Simulation summary

At the PBE level, Co3NiAl4 (Im-3m, #229) (remark: doubtful: it includes the strain energy of another functional's geometry) shows an alloy formation enthalpy from the Pm-3m parent compounds CoAl and NiAl of 13.24 meV/atom.